Computed values

Crystal, System, Method, Remark, Result
C diffusion along the coincidence interface of W(001) with TiN(001), "8:9 lattice match, 45° rotation, strains of -0.2% and -0.2% in TiN", RPBE, the same calculation in r2SCAN missed its lab check; an idealized interface, segregation energy from its most stable site in bulk W (negative if bound) -2.45 eV
Mg segregated to the Σ3 (111)[1-10] symmetric tilt GB in body-centred cubic W, solute coverage of 1.44 nm⁻², PBEsol, the same calculation in r2SCAN missed its lab check, segregation energy from its most stable site in bulk W (negative if bound) (most stable site) -0.64 eV